Simulation summary

PBEsol predicts that the Au interstitial (Au_i) in zinc-blende Ge0.5Si0.5 (No. 216) (ordered structure, +1 charge state) has a distance between Au and its 3 nearest Si neighbours of 2.45 Å and a distance between Au and its 3 nearest Ge neighbours of 2.56 Å.